monoclinic tungsten trioxide (space group P2$_1$/c, no. 14)
functional: PBEsol
remark: doubtful: this method may have relaxed the cell to another structure than the given one; without LO-TO splitting
maximum zone-center phonon frequency (no LO-TO splitting): 1064 cm-1

Y3SbTe2 (space group P-3m1)
functional: PBEsol
DOS within ~0.2 eV of E$_F$: 0.481 states/eV per atom
VRH shear modulus G: 31.70 GPa
VRH Young's modulus: 82.15 GPa
C$_{11}$: 109.2 GPa
C$_{12}$: 36.28 GPa
C$_{13}$: 56.07 GPa

Co$_3$Si (space group P6$_3$/mmc, no. 194), -2.4% [0001] uniaxial strain
functional: MS-B86bl
volume per atom: 10.0 Å³/atom

CdHgTe$_7$Zn$_5$ (space group R3m, no. 160)
functional: N12
remark: doubtful: it includes the strain energy of another functional's geometry
formation energy: -0.34 eV/atom

LiAg3TiS4 (space group P-43m)
functional: MS-B86bl
volume per atom: 23.4 Å³/atom

AgGeP (space group R3m, no. 160), constrained to the AgSiP lattice
functional: HSE06
calculated VBM–CBM gap: 1.02 eV

Au$_2$Ba$_3$Br$_2$O$_4$Sr (space group Cm, no. 8), constrained to the Ba$_3$SrAu$_2$O$_4$I$_2$ lattice
functional: r2SCAN
static dielectric constant κ: 9.7

HfLi3CuZn (space group R3m)
functional: PET-OMat-S (machine-learned potential)
remark: without LO-TO splitting
maximum zone-center phonon frequency (no LO-TO splitting): 620 cm-1

CuAl2Se3I (space group Cm)
functional: r2SCAN
remark: without LO-TO splitting
maximum zone-center phonon frequency (no LO-TO splitting): 386 cm-1

ilmenite-type MnNiO3 (space group R-3), -1% biaxial strain in the (0001) plane
functional: PBEsol
remark: without LO-TO splitting
maximum zone-center phonon frequency (no LO-TO splitting): 646 cm-1

Na2LaTlI6 (space group R3)
functional: PET-OMAD-S (machine-learned potential)
frequency of the lowest Γ-point optical mode (negative values denote imaginary frequencies): 17.94 cm-1

CuPt$_2$Y (space group I4/mmm, no. 139)
functional: LDA
formation energy: -0.76 eV/atom

RhTa (space group P2$_1$/m, no. 11)
functional: PBEsol
volume per atom: 15.5 Å³/atom

Sr2Pb4Sb3As (space group Cm)
functional: AM05
volume per atom: 33.6 Å³/atom

SrZn$_2$ (space group P6/mmm, no. 191)
functional: PBEsol
remark: without LO-TO splitting
maximum zone-center phonon frequency (no LO-TO splitting): 161 cm-1

moncheite (platinum ditelluride)
functional: rVV10
remark: doubtful
mean magnitude of the group velocity on the Fermi surface: 5.023 10⁵ m/s

BaF$_6$NiZn (space group P312, no. 149)
functional: r2SCAN
unit-cell edge length a: 5.335 Å
lattice constant c: 5.582 Å
theoretical density: 4.531 g/cm^3
average nearest-neighbor distance: 2.076 Å

CdTe$_2$Zn (space group I$\bar{4}$2d, no. 122)
functional: GW (G₀W₀@HSE06)
calculated lowest direct bandgap: 2.148 eV

CaMgO$_5$Zn$_3$ (space group Imm2, no. 44)
functional: PBEsol
formation energy: -1.94 eV/atom

InKSe (space group Cmcm, no. 63)
functional: PET-OMat-S (machine-learned potential)
remark: without LO-TO splitting
maximum zone-center phonon frequency (no LO-TO splitting): 153 cm-1

Br$_6$In$_2$Ra (space group R3, no. 146)
functional: HSE06+D3(BJ)
remark: doubtful
harmonic average of the effective mass of holes over crystal directions: 2.820 m0

F$_3$H$_2$P (space group Cmcm, no. 63), pressure: 1.5 GPa
functional: HSE06+D3
remark: without LO-TO splitting
maximum zone-center phonon frequency (no LO-TO splitting): 2693 cm-1

AgCu$_2$Pd$_6$Zn$_3$ (space group P$\bar{1}$, no. 2)
functional: r2SCAN+SOC
DOS within ~0.4 eV of E$_F$: 0.411 states/eV per atom

monoclinic Ba1 Ca1 O4 Pd1 (space group P2/m, no. 10)
functional: LDA
transverse elastic wave velocity in the polycrystal: 3.001 km/s
θ$_D$ from elastic constants: 397.8 K